glassy InGaZnO₄, O atom (bonded to 1 In, 1 Ga and 2 Zn; 3.60 Å from the defect) at interstitial H (charge +1; as a hydroxyl; nearest metals In at 2.4 Å, Zn at 2.5 Å, Zn at 2.6 Å, In at 2.6 Å and Ga at 2.7 Å) | HSE06 on r2SCAN geometries (remark: such values missed their lab check; a learned potential made the glass) | ¹⁷O C_Q 3.28 MHz